Calculated properties

1. AlLuO$_6$ScY (R3): GGA-PBEsol enthalpy of formation -3.4 eV atom⁻¹
2. AlB2-type YB2 (P6/mmm), (11-20) surface, 8.2 Å film: r2SCAN meta-GGA avg. NN distance r$_{NN}$ 2.048 Å, film thickness (nucleus to nucleus) 6.872 Å, shortest interatomic distance d$_{min}$ 1.629 Å
3. C$_4$HfNb$_2$V(11$\bar{2}$0) surface (R3m), 7.9 Å thin film: r2SCAN meta-GGA electronic DOS in a window of about ±0.2 eV centered on the Fermi energy 0.377 states/eV per atom
4. Ga$_3$Te$_4$ (Fd$\bar{3}$m), zinc at the gallium position (ZnGa) (4-fold site), 16.7% Zn substitution: SCAN electronic DOS in a window of about ±0.4 eV centered on the Fermi energy 0.226 states/eV per atom
5. SrH2, (111) film, about 10 Å thick, with Br for the outermost H: RPBE EA 4.3 eV
6. Mo2SBr2 (Cmcm), neutral Mo interstitial, 30-atom cell, from the pure elements: optB88-vdW (remark: doubtful: it includes the strain energy of another functional's geometry) formation energy 3.6 eV
7. HfZrN2 (P-6m2): GGA-PBEsol electronic DOS in a window of about ±0.2 eV centered on the Fermi energy 0.274 states/eV per atom, isotropic shear modulus μ (Hill approximation) 171.4 GPa, Hill-averaged Young's modulus 425.8 GPa, elastic stiffness constant C$_{11}$ 533.4 GPa, elastic stiffness constant C$_{12}$ 150.6 GPa, elastic stiffness constant C$_{13}$ 136.1 GPa
8. Ge$_2$Si$_5$Sn (Amm2): GGA-PBE enthalpy of formation 0.1 eV atom⁻¹
9. AsCoMn(100) surface (Pmm2), 12.4 Å thin film: DFT-LDA (remark: doubtful: it includes the strain energy of another functional's geometry) surface energy per unit area 2.0 J m-2
10. TiFeO3 (R3c), Pb substituting for Ti, 1 in 8: GGA-PBE lattice constant a 5.160 Å, unit-cell parameter c 14.22 Å, ⟨d$_{NN}$⟩ (dopant site, 6-fold coordination) 2.418 Å, change in average atomic volume 4.745 %
11. MoNbS$_4$ (Cm), two-dimensional structure, 2L: PBE+D3(BJ) avg. NN distance r$_{NN}$ 2.418 Å, thickness between the outermost atoms 9.025 Å, mean interlayer spacing ⟨d⟩ 5.880 Å
12. AuMn$_2$NiSb$_2$(11$\bar{2}$0) surface (R3m), 4.3 Å thin film: GGA-PBE (remark: doubtful: it includes the strain energy of another functional's geometry) surface energy per unit area 0.9 J m-2